Computed values

Calculations on P in place of one W atom 5.1 Å below the Si-terminated tetragonal WSi2(112) surface with rev-vdW-DF2 yield a z(P) − z(top atoms of clean surface) of -4.94 Å, a deviation of the phosphorus atom from the regular lattice position of 0.67 Å, a shortest d(P–Si) of 2.27 Å, a shortest d(P–W) of 2.75 Å, a Bader charge on P of -0.84 e and a maximum relaxation distance of any host atom of 0.31 Å.